{"formula": "WRuCoSi3", "sg": "Pmm2", "xc": "DFT-r2SCAN", "density of states within about 0.4 eV of the Fermi energy [states/eV per atom]": 0.398}
{"formula": "Sc2ZrAl6", "sg": "P6/mmm", "case": "neutral Al-on-Zr antisite, 54-atom cell", "xc": "r2SCAN+D3(BJ)", "density of states within about 0.4 eV of the Fermi energy [states/eV per atom]": 0.330}
{"formula": "Y2Ir3GaSi4", "sg": "C222", "case": "Pb substituting for Si (site 3 of 3), 1 in 12", "xc": "DFT-HSE06", "density of states within about 0.4 eV of the Fermi energy [states/eV per atom]": 0.359}
{"formula": "tetragonal Zr-Ti-Sn compound ZrTiSn", "sg": "P4/nmm", "case": "substitutional Na on the Zr site (Na_Zr), 1 in 8", "xc": "HSEsol", "density of states within about 0.4 eV of the Fermi energy [states/eV per atom]": 0.666}
{"formula": "tetragonal Ta-Ir-Al compound TaIr5Al4", "sg": "P4/mmm", "case": "substitutional Ti on the Ta site (Ti_Ta), 1 in 4", "xc": "MS-B86bl", "remark": "doubtful", "density of states within about 0.4 eV of the Fermi energy [states/eV per atom]": 0.223}
{"formula": "Cu3Au-type TiPt3", "case": "substitutional In on the Pt site (In_Pt), 16.7% In", "xc": "rev-vdW-DF2", "remark": "doubtful: the average over energy may be far from the value at the Fermi level itself, and can even change the other way", "density of states within about 0.4 eV of the Fermi energy [states/eV per atom]": 1.028}
{"formula": "V2PdCu", "sg": "P4/mmm", "case": "neutral Pd-on-V antisite, 32-atom cell", "xc": "DFT-r2SCAN", "density of states within about 0.4 eV of the Fermi energy [states/eV per atom]": 0.936}
{"formula": "trigonal HgSbAs", "sg": "P3m1", "case": "substitutional Bi on the Sb site (Bi_Sb), 1 in 9", "xc": "DFT-PBEsol", "remark": "doubtful", "density of states within about 0.4 eV of the Fermi energy [states/eV per atom]": 0.315}